1. ZrNO<sub>4</sub> (P-1, No. 2): r²SCAN+rVV10 formation energy -1.97 eV per atom
2. β-V<sub>2</sub>N: DFT-r2SCAN density 6.21 g/cm³, energy above competing phases -119 meV/atom, cohesive energy 5.80 eV/atom, states at Fermi level 0.51 per eV per atom; vs experimental value: density 5.99 g/cm³ (specific gravity)
3. SrLaYHfO<sub>6</sub> (P2<sub>1</sub>, No. 4), (112) slab: DFT-r2SCAN surface energy 1.31 J/m²
4. Y3O3TeCl (P4mm): r²SCAN+rVV10 (remark: the magnetic order is undecided) magnetic moment 0.00 μB per atom